Computed values

β-gallium oxide, complex of F on the O site and Be on the Ga site, charge +1, spin 1/2, on the Ga site with 4 O at a mean 1.84 Å and the O site with 3 Ga at a mean 1.91 Å, about C1 symmetry, nucleus: Ga with 4 O at 1.82 to 1.87 Å, 3.38 Å from the atom with the most spin / DD-PBE0 on HSE06 geometries (remark: the isotropic part lacks core polarization) / isotropic hf interaction constant a of ⁶⁹Ga -23.5 MHz / axial hyperfine coupling constant b of ⁶⁹Ga (with A∥ = a + 2b) 0.43 MHz
wurtzite gallium nitride in #186, complex of Si on the Ga site and Fe on the Ga site, charge +1, spin 5/2, about C1 symmetry, nucleus: Ga with 4 N at 1.93 to 2.01 Å, 3.15 Å from the atom with the most spin / DFT-HSE06 (remark: the isotropic part lacks core polarization) / isotropic hf interaction constant a of ⁶⁹Ga 7.21 MHz / axial hyperfine coupling constant b of ⁶⁹Ga (with A∥ = a + 2b) 0.98 MHz
monoclinic zirconia, Ga on the Zr site, charge +1, spin 1, about C1 symmetry, nucleus: Ga with 5 O at 1.89 to 2.13 Å, part of the defect, 2.13 Å from the atom with the most spin / DFT-HSE06 (remark: a lower, rearranged state exists; the isotropic part lacks core polarization) / isotropic hf interaction constant a of ⁶⁹Ga -47.8 MHz / axial hyperfine coupling constant b of ⁶⁹Ga (with A∥ = a + 2b) 0.55 MHz
wurtzite aluminum nitride in #186, complex of a N vacancy and Ga on the Al site, charge 0, spin 1/2, about C1 symmetry, nucleus: Ga with 3 N at 1.97 to 2.00 Å, part of the defect and with the most spin / PBEsol on HSE06 geometries (remark: the isotropic part lacks core polarization) / isotropic hf interaction constant a of ⁶⁹Ga 1886 MHz / axial hyperfine coupling constant b of ⁶⁹Ga (with A∥ = a + 2b) 49.4 MHz
zinc-blende gallium phosphide, complex of a H interstitial and Zn on the Ga site, charge -1, spin 1/2, about Cs symmetry, nucleus: Ga with 4 P at 2.34 to 2.37 Å and 1 H at 2.54 Å, 3.85 Å from the atom with the most spin, mean of 2 alike / DD-PBE0 on HSE06 geometries (remark: this charge is never the stable one; the isotropic part lacks core polarization) / isotropic hf interaction constant a of ⁶⁹Ga 193 MHz / axial hyperfine coupling constant b of ⁶⁹Ga (with A∥ = a + 2b) 3.58 MHz
cubic gallium arsenide, complex of an As vacancy and Mg on the Ga site, charge +1, spin 1/2, about C3v symmetry, nucleus: Ga with 4 As at 2.46 to 2.48 Å, 3.82 Å from the atom with the most spin, mean of 6 alike / PBEsol on HSE06 geometries (remark: this charge is never the stable one; not fully relaxed; the isotropic part lacks core polarization) / isotropic hf interaction constant a of ⁶⁹Ga 36.1 MHz / axial hyperfine coupling constant b of ⁶⁹Ga (with A∥ = a + 2b) 1.70 MHz
4H-silicon carbide in #186, complex of Ga on the Si site and Cl on the C site, 4H polytype, charge -1, spin 1/2, on the hexagonal site of C and the hexagonal site of Si, about C1 symmetry, nucleus: Ga with 3 C at 1.93 to 1.94 Å and 1 Cl at 2.32 Å, part of the defect, 3.83 Å from the atom with the most spin / PBEsol on HSE06 geometries (remark: the isotropic part lacks core polarization) / isotropic hf interaction constant a of ⁶⁹Ga -0.45 MHz / axial hyperfine coupling constant b of ⁶⁹Ga (with A∥ = a + 2b) 0.05 MHz
IGZO (InGaZnO₄) in #10, complex of a Zn vacancy and W on the In site, Ga and Zn ordered in rows, charge 0, spin 1/2, on the In site with 6 O at a mean 2.19 Å, about C1 symmetry, nucleus: Ga with 5 O at 1.86 to 2.04 Å, 3.15 Å from the atom with the most spin / DFT-HSE06 (remark: sensitive to the k-mesh; the isotropic part lacks core polarization) / isotropic hf interaction constant a of ⁶⁹Ga 165 MHz / axial hyperfine coupling constant b of ⁶⁹Ga (with A∥ = a + 2b) 2.60 MHz